Relaxed structures from a DFT study of interstitial Cu at the 90° Shockley partial in Ge (Fd-3m)

They can include metastable forms and reference structures, such as a clean host or a free molecule. Learned potentials proposed many of the starting structures, and made any amorphous part.

The defect in the dipole's cell (CuGe576, charge -1), relaxed in r2SCAN:
577
Lattice="19.6666 -19.7399 -0.006 21.9507 19.7399 -0.0039 0 0 16.0607" pbc="T T T"
Ge 17.177 -13.571 0.024
Ge 24.113 -13.545 0.034
Ge 19.491 -12.742 0.024
Ge 26.38 -12.666 0.034
Ge 12.45 -10.29 0.019
Ge 26.358 -10.225 -0.006
Ge 7.799 -6.942 0.041
Ge 10.131 -6.043 0.039
Ge 32.026 3.589 -0.002
Ge 32.049 6.09 0.003
Ge 34.393 6.945 0.015
Ge 27.408 9.461 0.001
Ge 29.746 10.297 0.021
Ge 15.854 12.678 0.022
Ge 22.723 12.733 0.014
Ge 25.031 13.565 0.03
Ge 18.064 15.947 -0.003
Ge 20.314 16.838 0.043
Ge 21.943 -16.852 0.067
Ge 17.276 -16.033 0.058
Ge 10.122 -3.52 0.063
Ge 33.319 -3.014 0.096
Ge 5.29 -2.869 0.089
Ge 39.74 -0.433 0.077
Ge 2.616 0.427 0.136
Ge 37.429 0.402 0.052
Ge 36.92 2.84 0.058
Ge 9.034 3.032 0.114
Ge 4.544 3.738 0.084
Ge 24.937 16.025 0.058
Ge 4.96 -0.408 0.229
Ge 9.487 0.653 0.535
Ge 33.849 -0.666 0.559
Ge 11.856 0.669 1.498
Ge 36.09 -0.658 1.791
Ge 16.436 -0.418 1.783
Ge 20.774 -3.71 1.928
Ge 13.727 -3.633 1.901
Ge 16.128 -2.868 1.906
Ge 23.11 -2.864 1.934
Ge 23.406 -0.411 1.882
Ge 30.173 -0.431 1.886
Ge 18.792 0.409 1.859
Ge 25.779 0.415 1.864
Ge 19.088 2.861 1.912
Ge 26.061 2.87 1.938
Ge 12.301 3.051 1.871
Ge 21.421 3.702 1.931
Ge 14.613 3.757 1.893
Ge 14.672 6.197 1.936
Ge 10.116 7.109 1.949
Ge 20.667 -13.56 2.034
Ge 15.943 -12.805 2.022
Ge 22.96 -12.723 2.035
Ge 15.944 -10.314 1.998
Ge 22.927 -10.266 2
Ge 29.774 -10.216 1.957
Ge 18.28 -9.481 1.992
Ge 11.282 -9.428 2.028
Ge 25.219 -9.412 1.997
Ge 32.081 -7.07 1.963
Ge 18.324 -7.009 1.959
Ge 25.251 -6.963 1.97
Ge 11.302 -6.917 2.034
Ge 34.376 -6.309 2.048
Ge 20.658 -6.175 1.96
Ge 13.66 -6.119 1.956
Ge 27.554 -6.135 1.96
Ge 27.649 -3.686 1.95
Ge 36.618 -3.03 2.017
Ge 29.965 -2.899 1.982
Ge 35.563 3.537 2.038
Ge 28.458 3.642 1.953
Ge 28.531 6.127 1.981
Ge 35.55 6.06 2.024
Ge 21.537 6.163 1.96
Ge 30.888 6.932 2.028
Ge 16.976 6.991 1.957
Ge 23.866 6.994 1.973
Ge 17.002 9.435 1.992
Ge 30.909 9.437 2.028
Ge 23.906 9.458 1.999
Ge 12.425 10.252 1.959
Ge 19.297 10.269 1.994
Ge 26.234 10.282 2.011
Ge 19.268 12.72 2.019
Ge 26.216 12.753 2.036
Ge 21.562 13.549 2.026
Ge 21.47 16 2.048
Ge 18.488 -16.857 2.058
Ge 20.776 -16.017 2.068
Ge 6.589 -6.144 2.055
Ge 34.366 -3.9 2.096
Ge 6.514 -3.67 2.088
Ge 8.831 -2.768 2.108
Ge 1.526 -0.424 2.138
Ge 40.818 0.426 2.081
Ge 33.099 2.775 2.078
Ge 5.686 2.897 2.104
Ge 7.906 3.83 2.109
Ge 7.847 6.262 2.052
Ge 23.752 16.849 2.071
Ge 6.054 0.444 2.271
Ge 32.479 0.366 2.268
Ge 8.432 -0.324 2.47
Ge 12.925 -0.312 3.581
Ge 15.32 0.423 3.764
Ge 17.279 -3.706 3.919
Ge 24.218 -3.693 3.948
Ge 19.639 -2.882 3.929
Ge 12.56 -2.764 3.899
Ge 19.918 -0.427 3.868
Ge 26.776 -0.41 3.93
Cu 34.968 -0.226 3.889
Ge 29.119 0.347 3.948
Ge 22.269 0.419 3.888
Ge 15.661 2.87 3.892
Ge 22.553 2.874 3.935
Ge 17.98 3.691 3.922
Ge 24.91 3.702 3.949
Ge 11.253 3.938 3.902
Ge 11.258 6.34 3.944
Ge 13.571 7.046 3.946
Ge 17.26 -16.043 4.046
Ge 17.167 -13.58 4.03
Ge 24.106 -13.555 4.049
Ge 19.483 -12.751 4.031
Ge 26.371 -12.68 4.048
Ge 12.447 -10.298 4.031
Ge 19.455 -10.287 4.003
Ge 26.343 -10.245 4.009
Ge 14.785 -9.462 4.001
Ge 21.768 -9.453 4.001
Ge 28.632 -9.426 3.968
Ge 14.821 -6.975 3.966
Ge 21.803 -6.993 3.972
Ge 28.638 -7.004 3.967
Ge 30.95 -6.284 3.966
Ge 17.174 -6.174 3.96
Ge 24.113 -6.149 3.972
Ge 30.981 -3.873 3.98
Ge 26.533 -2.863 3.951
Ge 39.66 -0.46 4.028
Ge 37.288 0.407 4.024
Ge 29.557 2.797 4.003
Ge 36.883 2.864 4.036
Ge 18.087 6.149 3.961
Ge 25.021 6.169 3.977
Ge 34.386 6.932 4.039
Ge 20.399 6.985 3.971
Ge 27.373 6.976 3.994
Ge 20.436 9.443 4
Ge 13.574 9.467 3.969
Ge 27.409 9.458 4.016
Ge 15.875 10.249 4.011
Ge 22.747 10.275 4.01
Ge 29.748 10.291 4.041
Ge 22.72 12.736 4.037
Ge 18.12 13.537 4.037
Ge 25.03 13.563 4.047
Ge 21.937 -16.857 4.085
Ge 7.8 -6.946 4.058
Ge 10.132 -6.045 4.055
Ge 10.123 -3.521 4.078
Ge 33.236 -3.008 4.094
Ge 5.285 -2.87 4.108
Ge 9.036 3.032 4.128
Ge 31.986 3.588 4.108
Ge 4.538 3.731 4.1
Ge 32.034 6.087 4.069
Ge 15.849 12.677 4.062
Ge 18.048 15.984 4.076
Ge 24.933 16.023 4.078
Ge 20.315 16.826 4.06
Ge 2.601 0.422 4.167
Ge 4.951 -0.409 4.257
Ge 32.641 -0.652 4.526
Ge 9.49 0.654 4.549
Ge 11.86 0.669 5.511
Ge 16.441 -0.419 5.796
Ge 20.77 -3.708 5.944
Ge 13.73 -3.635 5.915
Ge 16.131 -2.869 5.921
Ge 30.344 -0.592 5.864
Ge 23.337 -0.408 5.92
Ge 18.8 0.405 5.871
Ge 25.665 0.429 5.926
Ge 19.09 2.857 5.926
Ge 12.3 3.051 5.886
Ge 21.423 3.699 5.946
Ge 14.613 3.757 5.907
Ge 14.671 6.197 5.95
Ge 20.651 -13.572 6.046
Ge 15.988 -12.754 6.037
Ge 22.946 -12.737 6.048
Ge 15.967 -10.281 6.011
Ge 22.912 -10.281 6.014
Ge 29.776 -10.214 5.972
Ge 18.296 -9.462 6.006
Ge 11.284 -9.433 6.045
Ge 25.203 -9.433 6.011
Ge 32.084 -7.069 5.981
Ge 18.332 -6.996 5.973
Ge 25.227 -6.989 5.984
Ge 11.304 -6.921 6.049
Ge 20.66 -6.169 5.975
Ge 27.526 -6.176 5.973
Ge 13.662 -6.122 5.97
Ge 27.598 -3.738 5.961
Ge 29.903 -2.997 5.969
Ge 23.099 -2.865 5.952
Ge 26.031 2.876 5.971
Ge 28.421 3.668 6.004
Ge 28.517 6.142 6.014
Ge 21.539 6.16 5.975
Ge 16.976 6.988 5.975
Ge 23.868 6.991 5.988
Ge 10.119 7.111 5.964
Ge 17.001 9.431 6.013
Ge 23.908 9.455 6.014
Ge 12.431 10.254 5.978
Ge 19.294 10.269 6.012
Ge 26.236 10.281 6.027
Ge 19.262 12.721 6.043
Ge 21.553 13.558 6.048
Ge 18.456 -16.863 6.064
Ge 20.753 -16.029 6.078
Ge 13.664 -13.594 6.05
Ge 34.361 -6.232 6.054
Ge 6.592 -6.146 6.07
Ge 34.303 -3.8 6.124
Ge 6.517 -3.671 6.102
Ge 36.547 -2.916 6.07
Ge 8.834 -2.769 6.122
Ge 36.25 -0.459 6.111
Ge 1.452 -0.427 6.141
Ge 40.702 0.412 6.089
Ge 33.36 2.781 6.068
Ge 5.689 2.898 6.117
Ge 35.676 3.672 6.059
Ge 7.908 3.831 6.123
Ge 7.849 6.263 6.067
Ge 30.878 6.938 6.072
Ge 30.908 9.44 6.057
Ge 26.218 12.752 6.051
Ge 21.46 16.014 6.081
Ge 23.744 16.852 6.088
Ge 6.064 0.447 6.284
Ge 33.883 0.359 6.375
Ge 8.438 -0.324 6.484
Ge 12.927 -0.312 7.596
Ge 15.323 0.423 7.779
Ge 17.278 -3.706 7.937
Ge 19.637 -2.883 7.949
Ge 12.562 -2.764 7.914
Ge 19.899 -0.427 7.899
Ge 26.786 -0.417 7.907
Ge 29.145 0.312 7.852
Ge 22.237 0.421 7.93
Ge 15.66 2.871 7.908
Ge 17.981 3.686 7.937
Ge 11.253 3.938 7.918
Ge 12.449 -10.297 8.05
Ge 19.458 -10.282 8.02
Ge 26.336 -10.254 8.023
Ge 14.789 -9.46 8.017
Ge 21.769 -9.453 8.018
Ge 28.626 -9.438 7.983
Ge 14.823 -6.974 7.983
Ge 21.8 -6.993 7.988
Ge 28.628 -7.02 7.981
Ge 30.941 -6.305 7.986
Ge 17.175 -6.173 7.977
Ge 24.108 -6.154 7.988
Ge 30.95 -3.905 7.981
Ge 24.211 -3.697 7.964
Ge 26.523 -2.869 7.961
Ge 29.595 2.761 7.983
Ge 22.543 2.874 7.96
Ge 24.897 3.71 7.978
Ge 18.088 6.143 7.975
Ge 25.015 6.175 8
Ge 11.258 6.341 7.96
Ge 13.573 7.043 7.963
Ge 20.399 6.982 7.985
Ge 27.364 6.99 8.019
Ge 20.437 9.441 8.013
Ge 13.576 9.463 7.985
Ge 27.407 9.468 8.037
Ge 15.869 10.269 8.018
Ge 22.747 10.275 8.023
Ge 22.721 12.736 8.048
Ge 18.11 13.557 8.048
Ge 21.928 -16.859 8.093
Ge 17.275 -16.031 8.073
Ge 17.178 -13.568 8.05
Ge 24.1 -13.56 8.062
Ge 19.489 -12.744 8.05
Ge 26.366 -12.687 8.062
Ge 7.801 -6.942 8.076
Ge 10.135 -6.045 8.07
Ge 10.126 -3.521 8.092
Ge 33.16 -2.957 8.123
Ge 5.288 -2.867 8.118
Ge 39.635 -0.422 8.125
Ge 37.276 0.418 8.15
Ge 36.912 2.878 8.075
Ge 9.035 3.033 8.143
Ge 32.062 3.489 8.075
Ge 4.532 3.727 8.111
Ge 32.062 6.021 8.064
Ge 34.394 6.936 8.054
Ge 29.748 10.297 8.063
Ge 15.835 12.705 8.06
Ge 25.03 13.567 8.059
Ge 18.022 16.009 8.085
Ge 24.936 16.028 8.09
Ge 20.29 16.856 8.087
Ge 2.586 0.42 8.155
Ge 4.942 -0.408 8.252
Ge 32.546 -0.57 8.368
Ge 9.492 0.655 8.564
Ge 11.86 0.67 9.527
Ge 30.325 -0.614 9.76
Ge 16.436 -0.419 9.818
Ge 13.73 -3.634 9.932
Ge 16.131 -2.869 9.938
Ge 23.356 -0.41 9.937
Ge 18.791 0.405 9.9
Ge 25.698 0.422 9.924
Ge 19.084 2.857 9.946
Ge 12.301 3.053 9.902
Ge 14.613 3.759 9.924
Ge 15.967 -10.281 10.029
Ge 22.913 -10.28 10.031
Ge 29.775 -10.217 9.987
Ge 18.297 -9.461 10.023
Ge 25.202 -9.437 10.027
Ge 32.087 -7.079 9.994
Ge 18.332 -6.995 9.991
Ge 25.223 -6.995 10
Ge 20.662 -6.169 9.992
Ge 27.518 -6.187 9.986
Ge 13.663 -6.12 9.986
Ge 27.583 -3.754 9.97
Ge 20.772 -3.707 9.964
Ge 29.878 -3.006 9.961
Ge 23.102 -2.865 9.97
Ge 26.053 2.871 9.976
Ge 21.414 3.699 9.966
Ge 28.454 3.655 9.985
Ge 28.529 6.133 10.017
Ge 14.671 6.201 9.968
Ge 21.535 6.159 9.991
Ge 16.976 6.992 9.984
Ge 23.861 6.997 10.006
Ge 10.117 7.109 9.98
Ge 17.001 9.435 10.015
Ge 23.906 9.46 10.029
Ge 12.432 10.247 9.995
Ge 19.295 10.272 10.021
Ge 26.232 10.289 10.043
Ge 19.265 12.726 10.045
Ge 18.48 -16.852 10.086
Ge 20.769 -16.02 10.096
Ge 13.661 -13.599 10.067
Ge 20.661 -13.564 10.064
Ge 15.987 -12.755 10.055
Ge 22.952 -12.734 10.065
Ge 11.286 -9.43 10.06
Ge 11.305 -6.918 10.066
Ge 34.357 -6.226 10.064
Ge 6.59 -6.137 10.084
Ge 34.298 -3.79 10.103
Ge 6.517 -3.664 10.115
Ge 36.534 -2.891 10.085
Ge 8.835 -2.767 10.136
Ge 40.789 0.428 10.106
Ge 33.363 2.742 10.114
Ge 5.682 2.898 10.131
Ge 35.678 3.665 10.082
Ge 7.904 3.83 10.138
Ge 7.846 6.261 10.082
Ge 30.899 6.907 10.064
Ge 30.918 9.422 10.063
Ge 26.216 12.759 10.065
Ge 21.558 13.56 10.056
Ge 21.464 16.016 10.082
Ge 23.75 16.854 10.1
Ge 1.505 -0.421 10.161
Ge 36.126 -0.442 10.157
Ge 6.053 0.446 10.29
Ge 33.711 0.279 10.367
Ge 8.432 -0.323 10.493
Ge 12.924 -0.312 11.613
Ge 29.208 0.338 11.768
Ge 15.318 0.422 11.798
Ge 12.561 -2.764 11.93
Ge 19.91 -0.426 11.919
Ge 26.836 -0.412 11.904
Ge 22.256 0.421 11.947
Ge 15.658 2.869 11.924
Ge 11.252 3.94 11.934
Ge 19.463 -10.276 12.036
Ge 26.341 -10.249 12.039
Ge 14.791 -9.457 12.033
Ge 21.774 -9.447 12.034
Ge 28.631 -9.433 12
Ge 14.823 -6.971 11.999
Ge 21.807 -6.988 12.006
Ge 28.636 -7.015 11.994
Ge 30.95 -6.302 11.995
Ge 17.177 -6.171 11.993
Ge 24.117 -6.147 12.005
Ge 30.955 -3.901 11.97
Ge 17.28 -3.704 11.955
Ge 24.221 -3.69 11.983
Ge 19.64 -2.881 11.967
Ge 26.537 -2.862 11.971
Ge 29.62 2.782 11.982
Ge 22.548 2.875 11.971
Ge 17.977 3.69 11.954
Ge 24.903 3.708 11.979
Ge 18.085 6.148 11.988
Ge 25.017 6.173 12.009
Ge 11.258 6.343 11.976
Ge 20.398 6.981 11.998
Ge 27.366 6.987 12.018
Ge 13.571 7.051 11.983
Ge 20.439 9.437 12.021
Ge 13.574 9.474 12.008
Ge 27.407 9.467 12.045
Ge 15.874 10.261 12.025
Ge 22.747 10.277 12.038
Ge 21.934 -16.855 12.114
Ge 17.29 -16.02 12.091
Ge 17.187 -13.56 12.066
Ge 24.104 -13.555 12.08
Ge 19.497 -12.737 12.066
Ge 26.37 -12.683 12.08
Ge 12.452 -10.292 12.066
Ge 7.8 -6.94 12.083
Ge 10.133 -6.042 12.084
Ge 10.125 -3.519 12.107
Ge 33.19 -3.015 12.148
Ge 5.29 -2.865 12.134
Ge 39.694 -0.42 12.102
Ge 37.367 0.421 12.062
Ge 36.939 2.872 12.083
Ge 32.085 3.504 12.098
Ge 4.536 3.732 12.13
Ge 32.069 6.034 12.085
Ge 34.402 6.942 12.071
Ge 29.748 10.299 12.062
Ge 15.85 12.692 12.055
Ge 22.723 12.738 12.06
Ge 18.121 13.552 12.052
Ge 25.031 13.567 12.075
Ge 18.037 16.003 12.073
Ge 24.938 16.028 12.103
Ge 20.303 16.853 12.087
Ge 2.611 0.426 12.181
Ge 9.034 3.035 12.158
Ge 4.958 -0.405 12.276
Ge 32.751 -0.63 12.557
Ge 9.488 0.656 12.575
Ge 11.855 0.669 13.541
Ge 30.399 -0.604 13.657
Ge 16.436 -0.419 13.833
Ge 13.728 -3.634 13.948
Ge 18.791 0.408 13.912
Ge 25.749 0.425 13.929
Ge 12.298 3.051 13.916
Ge 14.61 3.756 13.938
Ge 15.971 -10.275 14.045
Ge 22.921 -10.272 14.048
Ge 29.78 -10.206 14.006
Ge 18.3 -9.457 14.039
Ge 25.213 -9.423 14.043
Ge 18.335 -6.992 14.007
Ge 25.242 -6.977 14.016
Ge 32.092 -7.043 14.022
Ge 20.665 -6.165 14.008
Ge 27.544 -6.164 14.001
Ge 13.661 -6.12 14.002
Ge 20.778 -3.704 13.981
Ge 27.616 -3.725 13.982
Ge 29.929 -2.983 13.961
Ge 16.129 -2.869 13.954
Ge 23.111 -2.86 13.986
Ge 23.39 -0.408 13.95
Ge 19.088 2.86 13.959
Ge 26.052 2.877 13.982
Ge 21.42 3.702 13.979
Ge 28.443 3.661 13.978
Ge 28.523 6.141 14.02
Ge 14.671 6.197 13.981
Ge 21.536 6.163 14.006
Ge 16.975 6.991 13.999
Ge 23.865 6.994 14.018
Ge 10.12 7.117 13.998
Ge 17.002 9.433 14.029
Ge 23.907 9.457 14.043
Ge 12.431 10.273 14.019
Ge 19.3 10.258 14.029
Ge 19.275 12.705 14.044
Ge 18.474 -16.857 14.109
Ge 20.766 -16.019 14.117
Ge 13.676 -13.59 14.082
Ge 20.661 -13.562 14.082
Ge 15.997 -12.747 14.071
Ge 22.955 -12.728 14.082
Ge 11.284 -9.427 14.074
Ge 11.303 -6.916 14.081
Ge 34.389 -6.263 14.07
Ge 6.591 -6.143 14.097
Ge 34.356 -3.842 14.112
Ge 6.517 -3.669 14.13
Ge 36.577 -2.902 14.076
Ge 36.365 -0.423 14.09
Ge 40.791 0.423 14.118
Ge 33.403 2.77 14.141
Ge 5.689 2.901 14.148
Ge 35.713 3.674 14.096
Ge 7.851 6.267 14.099
Ge 30.88 6.945 14.058
Ge 30.909 9.446 14.068
Ge 26.234 10.283 14.056
Ge 26.218 12.754 14.08
Ge 21.56 13.558 14.069
Ge 21.469 16.015 14.09
Ge 23.754 16.854 14.114
Ge 8.834 -2.767 14.152
Ge 1.51 -0.419 14.176
Ge 7.909 3.835 14.155
Ge 6.064 0.449 14.311
Ge 34.043 0.352 14.375
Ge 8.438 -0.323 14.512
Ge 12.921 -0.311 15.627
Ge 29.359 0.349 15.78
Ge 15.316 0.424 15.811
Ge 12.558 -2.763 15.945
Ge 19.915 -0.425 15.927
Ge 26.931 -0.412 15.895
Ge 22.265 0.422 15.95
Ge 15.66 2.87 15.938
Ge 11.252 3.937 15.949
Ge 14.788 -9.458 16.048
Ge 28.651 -9.395 16.016
Ge 14.822 -6.972 16.015
Ge 21.811 -6.986 16.02
Ge 28.673 -6.963 16.014
Ge 17.174 -6.173 16.008
Ge 30.985 -6.192 16.023
Ge 24.124 -6.141 16.019
Ge 17.279 -3.705 15.969
Ge 24.238 -3.683 15.995
Ge 31.009 -3.747 16.022
Ge 19.637 -2.88 15.979
Ge 26.565 -2.854 15.99
Ge 29.614 2.813 15.973
Ge 22.553 2.877 15.984
Ge 17.978 3.692 15.967
Ge 24.911 3.706 15.996
Ge 18.086 6.15 16.004
Ge 25.019 6.172 16.024
Ge 11.258 6.339 15.991
Ge 13.572 7.043 15.994
Ge 20.398 6.985 16.016
Ge 27.37 6.979 16.037
Ge 20.437 9.444 16.042
Ge 13.577 9.463 16.017
Ge 15.876 10.25 16.044
Ge 19.461 -10.28 16.052
Ge 21.774 -9.447 16.05
Ge 22.748 10.274 16.052
Ge 18.136 13.512 16.054
